Simulation summary

| Compound | Case | Functional | Remark | Result |
|---|---|---|---|---|
| low-density a-InGaZnO4 (ρ = 5.24 g/cm³) | O atom (neighbours Ga at 1.87 Å (which has 3 O), In at 2.11 Å (4 O), In at 2.22 Å (4 O); 2.26 Å from the defect) at an O vacancy holding one H (charge +1; as H on metal; the missing O was bonded to 1 In, 1 Ga and 1 Zn; nearest metals Ga at 1.6 Å, Zn at 2.1 Å, In at 2.5 Å, Zn at 3.0 Å and In at 3.6 Å) | r2SCAN ΔSCF | not checked against measurements; a learned potential made the glass; without the cell's charged background, about 0.2 eV higher per unit of positive charge | core-level O 1s binding-energy shift (relative to its element's mean in the defect-free film) 0.25 eV |
| (101) face of alpha-cristobalite SiO2 with 2.4 O-bound trimethylsilyl groups and 2.4 OH groups per square nanometre | O atom (in O2; bonded to O, and to Si of the surface) of reacted O2 (turned into CH3O2 (with CH3 from the slab, on Si)), coverage 0.61 per nm² | r2SCAN ΔSCF on r2SCAN+rVV10 geometries | not checked against measurements; one of several forms of this termination; other products may be lower; less sure, as electrons probably drifted into a level that the hole pulls down | core-level O 1s binding-energy shift (relative to O bonded to 2 H in gaseous H2O) -1.95 eV; final-state (screening) part of the O 1s shift (relative to O bonded to 2 H in gaseous H2O) -3.03 eV |